transition-state theory on r2SCAN+rVV10 run on bare Ru(0001), reaction PhSH → SPh* + H* (by S-H scission; PhSH = benzenethiol), 1.01 nm² cell, gas at 10 Pa (remark: this method missed its lab check on sticking probabilities; the saddle may be that of another motion) finished: log10 of the site-normalised net rate (s⁻¹) at 150 °C, parallel reactions not considered = 4.4, log10 of the site-normalised net rate (s⁻¹) at 250 °C, parallel reactions not considered = 4.3, log10 of the site-normalised net rate (s⁻¹) at 350 °C, parallel reactions not considered = 4.3, log10 of the site-normalised net rate (s⁻¹) at 450 °C, parallel reactions not considered = 4.3
DFT (r2SCAN) run on amorphous In-Ga-Zn oxide (In:Ga:Zn = 4:2:3), Zn atom (bonded to 4 O; 2.98 Å from the defect) at interstitial H (charge -1; as H on metal; nearest metals In at 1.8 Å, Ga at 2.3 Å, Ga at 2.7 Å, Zn at 2.8 Å and Zn at 3.0 Å) (remark: such values missed their lab check; a learned potential made the glass; usually not the lowest form at this charge) finished: C_Q(⁶⁷Zn) = 28.0 MHz, quadrupolar asymmetry parameter η_Q = 0.27
r2SCAN+rVV10 run on Ru(EtCp)2 adsorbed on bare Cu2O(111), coverage 0.81 per nm², intact (remark: the surface is metastable, as it has a lower form) finished: net charge of the adsorbed species by Bader partitioning = 0.05 e, ΔE_vac on adsorption = -1.14 eV
transition-state theory on r2SCAN+rVV10 (no better than guessing on published processes) run on bare W(110) versus amorphous Si3N4 with 4.3 NH2 and 4.3 NH per nm², initial uptake of HfCl4 after the inhibitor acetylacetone (enol) (100 Pa; a layer with a one-molecule gap in each cell wherever it stays), precursor at 10 Pa (remark: this method missed its lab check on sticking probabilities; first steps on ideal surfaces, not a film's selectivity; one patch of a glass that a learned potential made; the slab has a lower form; this approach missed its lab check on selectivity; uptake on Si3N4 may be too high; uptake on W(110) may be too high) finished: log10 of the relative uptake rate on W(110) versus Si3N4 at 150 °C = 0.0, log10 of the relative uptake rate on W(110) versus Si3N4 at 250 °C = 0.0, log10 of the relative uptake rate on W(110) versus Si3N4 at 350 °C = 0.0
hybrid DFT (HSE06) run on wurtzite GaN, interstitial O, charge -1, spin 1/2, about Cs symmetry, nucleus: Ga with 4 N at 1.95 to 1.99 Å, 4.31 Å from the atom with the most spin, mean of 2 alike (remark: this charge is never the stable one; the isotropic part lacks core polarization) finished: Fermi contact term for ⁶⁹Ga = -9.08 MHz, dipolar hyperfine coupling T(⁶⁹Ga) (A∥ = A_iso + 2T) = 0.81 MHz
PBEsol on HSE06 geometries run on Si-I, C–Au complex (C_i–Au_Si), charge 0, spin 3/2, about Cs symmetry, nucleus: Si with 1 C at 1.83 Å, 3 Si at 2.32 to 2.50 Å and 1 Au at 2.48 Å, 1.83 Å from the atom with the most spin (remark: a state with opposed spins is lower; the ground state is unsure; not a gapped ground state in this method; the isotropic part lacks core polarization) finished: ²⁹Si isotropic hyperfine coupling constant = 5.21 MHz, ²⁹Si anisotropic hyperfine parameter b (with A∥ = a + 2b) = -4.37 MHz
DFT (r2SCAN) run on InGaZnO4 with an amorphous structure, Zn atom (bonded to 4 O; to 5 O without the defect; 3.46 Å from the defect) at interstitial H (charge -1; as H on metal; nearest metals Ga at 1.6 Å, Zn at 1.7 Å, In at 2.9 Å, Zn at 3.0 Å and Zn at 3.5 Å) (remark: not checked against measurements; a learned potential made the glass; usually not the lowest form at this charge; includes a lasting rearrangement of the glass; without the cell's charged background, about 0.2 eV higher per unit of positive charge; with the core hole its sign may differ) finished: initial-state chemical shift of the Zn 1s binding energy from its mean in the defect-free film = 0.04 eV, defect-induced initial-state shift in the Zn 1s binding energy of the same atom = -0.04 eV
rev-vdW-DF2//r2SCAN+rVV10 run on fluorinated α-Al2O3(0001), with 15.3 F per nm², ligand transfer F* + AlCl(CH3)2 → Cl* + AlF(CH3)2, which hands Cl to a top Al atom (originally bonded to 3 O and 3 F; already with 2 Cl in place of as many F), 1.37 nm² cell (remark: not checked against measurements) finished: reactant adsorption energy before reaction (negative means binding) = -0.36 eV
hybrid DFT (HSE06) run on F-doped amorphous In-Ga-O (one F_O, In:Ga = 1:5), 3-fold O site, pre-defect distances 1.87/1.94 Å to Ga and 2.16 Å to In (remark: a learned potential made the glass; not checked against measurements; one site in one model) finished: (1+/1-) CTL below the CBM = 0.14 eV
r2SCAN-D4//ωB97X-D3(BJ) run on gas-phase dissociation Te(NMe2)(OH) → Te(OH) + NMe2 (remark: not checked against measurements) finished: energy required to break the bond at T = 0 K = 1.77 eV
binary-encounter-Bethe (BEB) theory on Hartree-Fock orbitals with an ωB97M-V threshold run on gaseous PO2(OH), name: hydroxodioxophosphorus (remark: not checked against measurements) finished: k_ion (Maxwellian electrons, k_BT = 2 eV) = 4e-17 m³/s, k_ion (Maxwellian electrons, k_BT = 3 eV) = 5e-16 m³/s, k_ion (Maxwellian electrons, k_BT = 5 eV) = 4.6e-15 m³/s, k_ion (Maxwellian electrons, k_BT = 10 eV) = 3.2e-14 m³/s
rev-vdW-DF2//r2SCAN+rVV10 run on β-phase Si3N4(0001) with 6.0 OH and 6.0 NH per square nanometre and BF3 adsorbed on it, intact molecule, surface coverage 0.67 nm^-2 (remark: not checked against measurements; the surface is metastable, as it has a lower form; a bond of the surface opens) finished: adsorption energy, negative when adsorption is favourable = -0.71 eV
transition-state theory on rev-vdW-DF2//r2SCAN+rVV10 run on amorphous HfO2 with 6.7 OH per nm², reaction SiMe3(OMe) → SiMe3* + OMe* (with further changes of bonds; SiMe3(OMe) = methoxytrimethylsilane), 1.19 nm² cell, gas at 10 Pa (remark: this method missed its lab check on sticking probabilities; a lower path may exist; one patch of a glass that a learned potential made; with estimated vibrations) finished: base-10 logarithm of the unimolecular rate constant from the adsorbed state in s⁻¹ at 250 °C = -1.5
r2SCAN + T-matrix and Boltzmann transport run on zinc-blende InP (F-43m), interstitial Al, charge +3, no free-carrier scattering, 1e20 defects/cm³ (remark: this method missed its lab check on dopants that give free carriers; the defect's scattering is probably a little low) finished: LTC at room temperature with the defect modelled as massless and altering only the interatomic force constants = 23.7 W/(m·K)
hybrid DFT (HSE06) run on rutile GeO2, vacancy–N complex (V_O–N_O), charge +2, spin 1/2, about C2v symmetry, nucleus: O with 3 Ge at 1.87 to 1.90 Å, 5.15 Å from the atom with the most spin, mean of 4 alike finished: isotropic hyperfine interaction with the oxygen-17 nucleus = -0.54 MHz, electron–nuclear dipolar coupling constant T for ¹⁷O (A∥ = A_iso + 2T) = -0.38 MHz, ¹⁷O NQCC = 8.03 MHz, electric field gradient asymmetry parameter = 0.11, Voronoi spin population of the atom = 0.002 electrons, local p-channel spin population (PAW-sphere projection) = 0.001 electrons
LC-ωPBE-D3(BJ)/SMD//B3LYP-D4 run on H3PO4-mediated Ge–O bond scission in the SiGe model cluster GeH2(SiH3)-OH in water, 3 extra explicit H2O, [etchant] = 1 M, associative alternative to the lowest pathway found (remark: this method missed its lab check; rough, as a constrained structure stands in for a saddle) finished: Gibbs free energy barrier at 25 °C (largest rise from the reactants or any preceding minimum) = 57.7 kJ/mol